Q: What does transition-state theory on optB88-vdW//r²SCAN+rVV10 (no better than guessing on published processes) give for the initial uptake of bis(tert-butylimido)bis(dimethylamido)molybdenum after the inhibitor aniline (100 Pa; a layer with a one-molecule gap in each cell wherever it stays) on bare Mo(110) vs. amorphous Si3N4 (4.3 nm⁻² NH2, 4.3 nm⁻² NH) (precursor partial pressure 10 Pa) (remark: r2SCAN+rVV10 missed its lab check on sticking probabilities; first steps on ideal surfaces, not a film's selectivity; one patch of a glass that a learned potential made; the slab has a lower form; this approach missed its lab check on selectivity; uptake on Mo(110) is rough)?
A: The log10[uptake rate on Mo(110) / uptake rate on Si3N4] at 150 °C is 2.0.